## Sn_In-H complex near the a-HfO2/a-In3GaZn2O8 interface, z = 6.6 Å into amorphous In3GaZn2O8, with z = 0 at interface 1
r2SCAN meta-GGA results
remark: one site in one model; this method missed its lab check
O-H bond length (charge state +2): 0.971 Å
harmonic O-H stretch wavenumber (charge state +2): 3652 cm-1
anharmonic O-H stretch wavenumber (charge state +2): 3461 cm-1
harmonic O-D stretch wavenumber (charge state +2): 2658 cm-1
anharmonic O-D stretch wavenumber (charge state +2): 2557 cm-1

## gas-phase reaction MoF6 + SiH4 → MoHF5 + SiH3F
ωB97M-V//PBE0-D3(BJ) results
remark: not checked against measurements
activation enthalpy at 298 K (one step, from separated reactants): 92.3 kJ/mol
Gibbs energy of activation at 298 K and 1 bar (one step, from separated reactants): 132 kJ/mol
Gibbs energy of activation at 500 K and 1 bar (one step, from separated reactants): 160 kJ/mol
Gibbs energy of activation at 700 K and 1 bar (one step, from separated reactants): 188 kJ/mol

## Si4O5N2 on Si(001), O atom (bonded to 1 B at 1.37 Å and 1 Si at 1.68 Å with an angle of 150°; bonded to the added B; 0.7 Å into the amorphous Si4O5N2 from the interface) at a Si dangling bond (backed by two N and one O) with B in place of the Si (charge 0; 1.6 Å into the amorphous Si4O5N2 from the interface) in a stack
HSE06 ΔSCF results
remark: atoms' shifts narrowly missed their lab check; one small model of the interface
core-level O 1s binding-energy shift (relative to the same atom without the defect): 0.35 eV

## tetragonal (P42/nmc) HfO2 with La on 6.25% of the cation sites and compensating vacancies on 1.56% of the O sites, clamped to the polar phase's (001) plane at -2% biaxial strain, in its own lowest orientation, one quasi-random Hf30La2O63 cell
r²SCAN+rVV10 results
remark: this method missed its lab check; the tetragonal cell is distorted, and is tetragonal only on average
mean static permittivity (at fixed strain): 30.3
static permittivity normal to the film (at fixed strain, with its fourfold axis along the film's normal): 22.6
lowest principal static permittivity (at fixed strain): 22.5
middle principal static permittivity (at fixed strain): 30.1
highest principal static permittivity (at fixed strain): 38.2

## gas-phase reaction AlCpI2 → AlCpI + I
optB88-vdW//PBE0-D3(BJ) results
remark: not checked against measurements
reaction enthalpy at 298 K: 287.0 kJ/mol

## adsorbate-free Mo(110), surface Mo atom (bonded to 10 Mo, and to Cl of the adsorbate; level with the adsorbate-free surface's top heavy atom; one of 3 alike) beside reacted SiMe3Cl (split into C3H9Si (on Mo) and Cl (on Mo)), at a coverage of 0.89/nm²
PBEsol ΔSCF on r²SCAN+rVV10 geometries results
remark: its lab check passed, but had no case like this; other products may be lower
core-level Mo 3d5/2 binding energy (from the Fermi level, calibrated to one measured line): 227.73 eV
core-level Mo 3d5/2 binding-energy shift (relative to the substrate's own line): -0.17 eV

## nickel monosilicide (NiSi) [Pnma, no. 62], interstitial P diffusion, at rest P takes a site of Ni and pushes that atom out, in the slowest direction, along [001]
r²SCAN+rVV10 + harmonic transition-state theory on rescaled r²SCAN geometries and vibrations results
remark: not checked against measurements; one saddle of the network is mostly a move of host atoms, with an assumed prefactor; most of the impurity would be trapped at vacancies, so a measured diffusivity would be lower; reaching this path from the most stable site may cost more
log10 of the diffusivity in m²/s (100 °C): -31.4
log10 of the diffusivity in m²/s (400 °C): -20.1
log10 of the diffusivity in m²/s (800 °C): -15.0
activation energy of diffusion (Arrhenius slope at 400 °C): 1.88 eV
log10 of the diffusion prefactor D0 in m²/s (400 °C): -6.0

## aqueous half-reaction [AsO(OH)3] + 2 e⁻ ⇌ [AsO2(OH)]²⁻ + H2O
ωB97M-V/C-PCM//B3LYP-D4 with no outer waters and a literature proton hydration energy results
remark: the same calculation in ωB97M-V/SMD missed its lab check
standard reduction potential vs SHE: -0.54 V

## clean m-HfO2(-111), surface Hf atom (bonded to 6 O, and to Cl of the adsorbate; 1.4 Å below the adsorbate-free surface's top heavy atom; one of 4 alike) beside intact adsorbed ZrCl4, at a coverage of 0.76/nm²
HSE06 ΔSCF on r²SCAN+rVV10 geometries results
remark: its lab check passed, but had no case like this; partly dissociated, with a bond stretched by over 18%; less sure for a transition metal in a compound
core-level Hf 4f7/2 binding-energy shift (relative to the substrate's own line): 0.05 eV

## H⁺ release on reaction of aqueous [MoO(OH)4]⁻ with H2O to form [MoO(OH)5]²⁻
PBE0-D3(BJ)/SMD//B3LYP-D4 with 12 explicit outer waters results
remark: the same calculation in ωB97M-V/SMD missed its lab check; the method's mean absolute error on like measurements is 2.2 log units
pKa at 25 °C: 14.8

## one Re atom on free-standing graphene with a six-atom hole (one ring) whose 6 rim atoms each carry one F, where it lands
r²SCAN+rVV10 results
remark: this method missed its lab check
distance from the sheet's mid-plane: 2.04 Å

## zinc-blende SiGe [F-43m], interstitial Hf, an ordered alloy, in the lowest form on its migration path
DFT (PBEsol) results
remark: not checked against measurements
isotropic principal value of the elastic dipole (positive if it expands the crystal) (charge +1, Fermi level at the valence band top): 7.9 eV

## gaseous ZnEtPh⁻, doublet, anion of: ethyl(phenyl)zinc
ωB97X-D3(BJ) results
remark: the ion is at best metastable
Hirshfeld charge on the Zn atom: 0.02 e
Hirshfeld charge on the ethyl ligand: -0.47 e
Hirshfeld charge on the phenyl ligand: -0.55 e
Hirshfeld spin population on the Zn atom: 0.69
Hirshfeld spin population on the ethyl ligand: 0.17
Hirshfeld spin population on the phenyl ligand: 0.15

## amorphous In-Ga-Zn oxide (In:Ga:Zn = 2:1:2), O atom (bonded to 1 In, 1 Ga and 1 Zn; 3.52 Å from the defect) at an O vacancy (charge +2; the missing O was bonded to 3 In; nearest metals In at 2.2 Å, In at 2.9 Å, In at 3.0 Å, Zn at 3.1 Å and Ga at 3.6 Å)
r2SCAN meta-GGA results
remark: such values missed their lab check; a learned potential made the glass
quadrupole coupling C_Q of ¹⁷O: 4.00 MHz
field-gradient asymmetry η: 0.37

## TaCoSi [Pnma, no. 62], r2SCAN-relaxed structure, b < a < c
LAK results
ballistic conductance per area (across the (111) plane): 0.155 ×10¹⁵ S/m²

## intermediate formed when H2 oxidatively adds to RhH(CO)3 in the gas phase to afford RhH3(CO)3, singlet, both breaking and forming bonds present
r²SCAN-D4//ωB97X-D3(BJ) results
remark: not checked against measurements
enthalpy at 298 K relative to the separated reactants: -10.0 kJ/mol